Simulation summary

## monoclinic MgInAl10 (space group C2/m)
LDA results
remark: doubtful: it includes the strain energy of another functional's geometry
energy of mixing from InAl5 and MgAl5 in the P2/m structure: -10.55 meV/atom